First-principles data

compound  symmetry  method  shear modulus [GPa]  elastic modulus [GPa]  negative ratio of transverse to axial strain  ρ [g/cm3]  bulk modulus B [GPa]  A^U  observed
ClO₃SmTi  C2/m  r²SCAN  41.0  108  0.31  5.02  92.9  0.40  -
Ca₂MoO₆Zr  P2₁/c  r²SCAN+U  87.8  225  0.28  4.84  170  0.27  -
CaLaCuSi3  Fmmm  r²SCAN  60.5  146  0.21  4.32  80.9  0.21  -
NiO₉Se₃  Cc  r²SCAN+U  18.0  46.4  0.29  3.91  36.3  0.96  -
B₇CoY₃  Cmcm  r²SCAN  140  324  0.16  5.32  158  0.06  -
La2SnSe5  Pbam  r²SCAN+rVV10  33.1  85.9  0.30  6.44  69.6  0.36  La2SnSe5 (tetragonal): density = 6.23 g/cm³
P₄ScY₃  P2/c  r²SCAN  64.5  157  0.22  4.12  92.0  0.34  -
BrCuLaNb₂O₇  P4/mmm  r²SCAN  57.4  154  0.34  5.43  154  1.0  -
In₃SbTe₂  P3̄m1  r²SCAN+rVV10  26.9  69.2  0.29  6.93  54.1  0.34  -
N₄WZn₃  I4̄2m  r²SCAN  68.1  179  0.32  7.46  163  0.55  -
La₂Pd₉Y  P4/mmm  r²SCAN  50.0  132  0.32  10.1  124  0.08  -
SnTi₆Zn  Pm3̄  r²SCAN  61.7  157  0.27  5.73  112  0.03  -
Al₂FePt  P4/mmm  r²SCAN  79.8  208  0.30  9.35  173  0.44  -
Ir₂MgRu  P4/mmm  r²SCAN  136  339  0.25  14.6  223  0.41  -
AgYZn₁₁  C2/m  r²SCAN  52.3  133  0.27  7.56  95.0  0.26  -
W2Rh5Pt  Amm2  r²SCAN  134  352  0.31  15.7  310  0.06  -